r2SCAN + SOC run on CsTlIn2Br8 in I-4 finished: SOC-induced valence-band spin splitting = 49 meV, magnitude of the conduction-band spin splitting = 150 meV
r2SCAN + SOC run on Li4InF7 in F-43m finished: SOC-induced valence-band spin splitting = 0.00 meV, magnitude of the conduction-band spin splitting = 0.00 meV
r2SCAN + SOC run on F6 Sn1 Zr1 in P2/c finished: SOC-induced valence-band spin splitting = 0.00 meV, valence-band spin-splitting strength αv = 0.00 eV Å, magnitude of the conduction-band spin splitting = 0.00 meV, SOC-induced spin-splitting parameter α (conduction band) = 0.00 eV Å
r2SCAN + SOC run on F1 O1 Rb3 in C2/c finished: SOC-induced valence-band spin splitting = 0.00 meV, valence-band spin-splitting strength αv = 0.00 eV Å, magnitude of the conduction-band spin splitting = 0.00 meV, SOC-induced spin-splitting parameter α (conduction band) = 0.00 eV Å
r2SCAN + SOC run on H1 Li1 O1 in P4/nmm finished: SOC-induced valence-band spin splitting = 0.00 meV, valence-band spin-splitting strength αv = 0.00 eV Å, magnitude of the conduction-band spin splitting = 0.00 meV, SOC-induced spin-splitting parameter α (conduction band) = 0.00 eV Å
r2SCAN + SOC run on Br9 Cs1 Rb2 Sb2 in P-3m1 finished: SOC-induced valence-band spin splitting = 0.00 meV, valence-band spin-splitting strength αv = 0.00 eV Å, magnitude of the conduction-band spin splitting = 0.00 meV, SOC-induced spin-splitting parameter α (conduction band) = 0.00 eV Å
r2SCAN + SOC run on Ba2 O5 Sb2 in Pnma finished: SOC-induced valence-band spin splitting = 0.00 meV, valence-band spin-splitting strength αv = 0.00 eV Å, magnitude of the conduction-band spin splitting = 0.00 meV, SOC-induced spin-splitting parameter α (conduction band) = 0.00 eV Å
r2SCAN + SOC run on K5LiO2S in P4/mmm finished: SOC-induced valence-band spin splitting = 0.00 meV, valence-band spin-splitting strength αv = 0.00 eV Å, magnitude of the conduction-band spin splitting = 0.00 meV, SOC-induced spin-splitting parameter α (conduction band) = 0.00 eV Å
r2SCAN + SOC run on H4 Hg1 O6 Te1 in Pna21 finished: SOC-induced valence-band spin splitting = 7 meV, magnitude of the conduction-band spin splitting = 0.00 meV
r2SCAN + SOC run on Au1 Ge1 In1 S3 in Cmcm finished: SOC-induced valence-band spin splitting = 0.00 meV, valence-band spin-splitting strength αv = 0.00 eV Å, magnitude of the conduction-band spin splitting = 0.00 meV, SOC-induced spin-splitting parameter α (conduction band) = 0.00 eV Å
r2SCAN + SOC run on C13H10Ag3As2NO5 in P-1 finished: SOC-induced valence-band spin splitting = 0.00 meV, valence-band spin-splitting strength αv = 0.00 eV Å, magnitude of the conduction-band spin splitting = 0.00 meV, SOC-induced spin-splitting parameter α (conduction band) = 0.00 eV Å
r2SCAN + SOC run on Ba2LuNbO6 in Fm-3m finished: SOC-induced valence-band spin splitting = 0.00 meV, valence-band spin-splitting strength αv = 0.00 eV Å, ΔSO (conduction band) = 0.10 eV, magnitude of the conduction-band spin splitting = 0.00 meV, SOC-induced spin-splitting parameter α (conduction band) = 0.00 eV Å